Simulation summary

Li4Cd2PbGeS8 (Pm, No. 6), at 0.5 gigapascals | DFT-PBEsol | mean atomic volume: 22 Å³/atom
hexagonal niobium diboride, -2% [0001] uniaxial strain | DFT (r2SCAN) | DOS within ~0.2 eV of EF: 0.314 states/eV per atom | average Fermi velocity: 8.641 10⁵ m/s | energy difference ΔE with respect to the unstrained lattice: 4.271 meV atom⁻¹ | stress along the uniaxial loading direction (positive for tension): -6.990 GPa
BiPbGeTaO6 (F-43m) | WC (remark: doubtful) | DOS within ~0.2 eV of EF: 0.064 states/eV per atom
WTiSe4 (P-6m2, No. 187) | rev-vdW-DF2 | formation energy: -0.8 eV/atom
Ge2SSe, sheet, -1% biaxial strain in its plane | HSE06@PBE | IP: 4.9 eV
TiMo4 (R-3m, No. 166), at 2 gigapascals | DFT (r2SCAN) | DOS within ~0.2 eV of EF: 0.797 states/eV per atom
La3MnBr3 (Pm-3m, No. 221), ferromagnetic order | hybrid DFT (HSE06) | largest on-site spin moment: 4.440 μ_B
GeSc4Te7 (P-3m1, No. 164) | DFT-PBE | reciprocal of the direction-averaged inverse hole effective mass: 0.392 mₑ
HfZrTiSe6 (R3, No. 146) | DFT-PBE (remark: doubtful) | DOS within ~0.2 eV of EF: 0.147 states/eV per atom
Ba3Mg2Bi3 (P-4m2, No. 115), at 1.5 gigapascals | DFT-PBE | cell length a: 4.888 Å | c-axis lattice parameter: 12.56 Å | density: 6.016 g/cm^3 | ⟨dNN⟩: 3.443 Å | d_min(Ba–first shell): 3.316 Å | maximum distance from Ba to its first-shell neighbors: 3.687 Å
Cd5HgS2Se4 (P3m1, No. 156), +0.8% biaxial strain parallel to (0001) | DFT (LDA) | energy difference ΔE with respect to the unstrained lattice: 0.973 meV atom⁻¹ | average in-plane stress (σxx + σyy)/2 (tensile > 0): 0.747 GPa
ordered Sn0.5Ge0.5Te (R-3m, No. 166), -0.8% biaxial strain parallel to (0001) | DFT-PBEsol | energy difference ΔE with respect to the unstrained lattice: 0.998 meV atom⁻¹ | average in-plane stress (σxx + σyy)/2 (tensile > 0): -0.642 GPa